DFT results

## Rb2Ba3Mo3Re2O20 [I-4]
r2SCAN results
calculated electronic band gap: 3.72 eV

## Bi2Te3O12 [C2/c]
HSE06 results
calculated electronic band gap: 3.77 eV

## BiAlS3 [Pm]
r2SCAN+rVV10 results
calculated electronic band gap: 2.26 eV

## Mg3In28CrN32 [P1]
r2SCAN results
calculated electronic band gap: 0.42 eV

## CaLaLuO2F4 [P3m1]
r2SCAN results
calculated electronic band gap: 5.03 eV

## Hf8Zr12O37S [P1]
r2SCANh results
calculated electronic band gap: 1.82 eV

## BaAcSiO3N [Pnma]
HSE06 results
calculated electronic band gap: 4.10 eV

## LuMgAlO4 [Pnma]
HSE06 results
calculated electronic band gap: 5.51 eV

## orthorhombic SnWO4
HSE06 results
calculated electronic band gap: 2.39 eV
measured: band gap = 1.7 eV (α (orthorhombic), indirect, approximate)

## gamma′-Fe2Ni2N
r2SCAN results
calculated electronic band gap: 0.00 eV

## CaAs2O6 [P-31m]
HSEsol results
calculated electronic band gap: 6.03 eV

## HgGeF6 [R-3]
HSE06 results
calculated electronic band gap: 4.91 eV

## Zr4Si5Se3 [P4mm]
PBEsol results
calculated electronic band gap: 0.00 eV

## Mn3(AsO4)2 [P4332]
r2SCAN+U results
calculated electronic band gap: 1.95 eV

## Hf2GeO6 [C2/c]
PBE0 results
calculated electronic band gap: 6.35 eV

## NiMn3O8·4H2O [P-1]
HSE06 results
calculated electronic band gap: 2.34 eV

## Cs2CuGaAs2 [P42/m]
HSE06 results
calculated electronic band gap: 1.59 eV

## Cu2GaBTe4 [I-42m]
HSE06 with spin-orbit coupling results
calculated electronic band gap: 0.22 eV

## LaIrO3 [Pnma]
HSE06 results
calculated electronic band gap: 2.32 eV

## ScZrMnAl3 [P63mc]
r2SCAN results
calculated electronic band gap: 0.00 eV

## ZrSi3S8 [P21/c]
HSE06 results
calculated electronic band gap: 1.59 eV

## Y2Os3Si5 [Pnnm]
r2SCAN results
calculated electronic band gap: 0.00 eV

## Al2Te2Se [C2221]
HSE06 results
calculated electronic band gap: 2.48 eV

## TlBaHfTaO6 [F-43m]
HSEsol results
calculated electronic band gap: 2.72 eV

## CuAlTe2 [P21/c]
r2SCAN+rVV10 results
calculated electronic band gap: 1.54 eV
measured: CuAlTe2 (chalcopyrite, I-42d): band gap = 2.06 eV (300 K)

## CrRu15AlGe15 [R3]
HSE06 results
calculated electronic band gap: 0.55 eV

## ScIn(NH2)S2Cl [P21/m]
HSE06+D3 results
calculated electronic band gap: 2.55 eV

## YFe2Si3 [P-3m1]
PBEsol results
calculated electronic band gap: 0.00 eV

## BaTa2MoO6 [P-62m]
r2SCAN results
calculated electronic band gap: 1.75 eV

## Al3S4Cl [C2]
HSE06 results
calculated electronic band gap: 3.98 eV

## Nb5WSb2 [P42/nnm]
r2SCAN results
calculated electronic band gap: 0.00 eV

## Mg16Hf15CoB64 [P6/mmm]
r2SCAN results
calculated electronic band gap: 0.00 eV